According to GGA-PBEsol, Be₃SeTe₄Zn₂ (No. 160) has a lowest zone-centre optic mode frequency (negative when imaginary) of 37.20 1/cm.
At the HSE06+D3 level, Kr (krypton) (No. 223) (external pressure of 6 GPa) shows a lowest zone-centre optic mode frequency (negative when imaginary) of 41.47 1/cm.
At the PET-OMAD-S (machine-learned potential) level, AlGa₂PSb₂ (No. 44) shows a lowest zone-centre optic mode frequency (negative when imaginary) of 51.47 1/cm, a Tr(κL)/3 at 300 K of 15.17 W/(m K) and a mean κ_lat of the monoisotopic crystal at T = 300 K of 15.41 W/(m K).
At the EAM (force field) level, D022 TaAl3 (I4/mmm) (+2% biaxial strain in the (001) plane) shows a lowest zone-centre optic mode frequency (negative when imaginary) of 119.2 1/cm.